First-principles data

O-doped Σ7 (321)[-111] symmetric tilt grain boundary in bcc Mo (one impurity atom per 0.93 nm²) was studied in GGA-PBEsol (remark: the same calculation in r2SCAN missed its lab check), where its segregation energy from an interstitial site in bulk Mo (negative if bound) (most stable site) equals -2.36 eV.

Within RPBE, C at the coincidence interface of Mo(110) with N-terminated TiN(111) (one solute atom per 0.98 nm², matched at 14:13 surface cells, rotated by 0.8°, TiN strained by 0.2% and -2.7%) (remark: not checked against measurements; an idealized interface, with no sites tried inside the TiN) is found to have a segregation energy from an interstitial site in bulk Mo (negative if bound) (most stable site) of -1.49 eV.